DFT results

Q: What does spin-polarised G₀W₀@HSE06 (with r²SCAN+U's spin-orbit coupling added) give for La2CuO4 (Cmce)?
A: The exchange splitting of the conduction band minimum from G0W0 on top of HSE06 including spin-orbit coupling is 0.00 eV, the E_g (HSE06+G0W0+SOC) is 4.08 eV and the HSE06+G0W0+SOC energy of the lowest empty d level relative to the conduction band minimum is 0.05 eV.

Q: What does spin-polarised G₀W₀@HSE06 (with r²SCAN+U's spin-orbit coupling added) give for ZnVO₃ (C2/c)?
A: The exchange splitting of the conduction band minimum from G0W0 on top of HSE06 including spin-orbit coupling is 0.50 eV, the E_g (HSE06+G0W0+SOC) is 2.12 eV and the HSE06+G0W0+SOC energy of the lowest empty d level relative to the conduction band minimum is 0.00 eV.

Q: What does spin-polarised G₀W₀@HSE06 (with r²SCAN+U's spin-orbit coupling added) give for Li₇Nb₂O₉ (P-1) (start: HSE06)?
A: The exchange splitting of the conduction band minimum from G0W0 on top of HSE06 including spin-orbit coupling is 2.55 eV and the HSE06+G0W0+SOC energy of the lowest empty d level relative to the conduction band minimum is 2.54 eV.